Simulation summary

[r2SCAN+U] hexagonal copper(I) chromite (space group P63/mmc): electron band mass = 1.20 m0
[r2SCAN+rVV10] monoclinic C3H10Br3HgN (space group P21/c): electron band mass = 0.76 m0
[r2SCAN+U+rVV10] trigonal MnNpI6 (space group P-31m): electron band mass = 8.80 m0
[r²SCAN] 19H-carborundum (space group P3m1): electron band mass = 0.48 m0 [expt.: SiC (phase not stated): electron mass 0.6 m_e]
[r²SCAN] monoclinic SmTbEr2N4 (space group P2/m): electron band mass = 0.18 m0
[r2SCAN+rVV10] Rb3CeY2Te6 (space group C2/m): electron band mass = 10.00 m0
[r2SCAN+U+rVV10] monoclinic CaMnCl6 (space group C2): electron band mass = 1.90 m0
[r²SCAN] AgZrTeO6 (space group C2/c): electron band mass = 2.40 m0
[r²SCAN] tetragonal KBS2O8 (space group P4/ncc): electron band mass = 0.60 m0
[r2SCAN+rVV10] tetragonal BaMnSbF (space group P4/nmm): electron band mass = 2.10 m0
[r²SCAN] MgSnP14 (space group Pnma): electron band mass = 1.10 m0
[r2SCAN+rVV10] Hg2GeSe4 (space group I-4): electron band mass = 0.10 m0
[r2SCAN+rVV10] NaGa3Te5 (space group R32): electron band mass = 1.10 m0
[r2SCAN+rVV10] orthorhombic Sr2GaSbSe5 (space group Cmc21): electron band mass = 0.25 m0
[r²SCAN] monoclinic Eu3V2O8 (space group C2): electron band mass = 3.90 m0
[r²SCAN] tetragonal iron thioaluminate (space group I-42m): electron band mass = 13.00 m0
[r2SCAN+U+rVV10] triclinic RbMnI3 (space group P-1): electron band mass = 20.00 m0
[r2SCAN+U] orthorhombic CaLaFeO4 (space group C2221): electron band mass = 7.70 m0
[r²SCAN] orthorhombic La3EuO4Cl4 (space group Pmm2): electron band mass = 8.30 m0
[r2SCAN+rVV10] triclinic Tl4HfS4 (space group P-1): electron band mass = 0.73 m0
[r²SCAN] rhombohedral Li4Pb3O8 (space group R-3m): electron band mass = 0.38 m0
[r2SCAN+rVV10] NaTbSe2 (space group R-3m): electron band mass = 0.49 m0
[r2SCAN+rVV10] tetragonal ordered Rb0.5K0.5MgSb (space group P4mm): electron band mass = 0.31 m0
[r²SCAN] trigonal K3TcO5 (space group P3121): electron band mass = 4.60 m0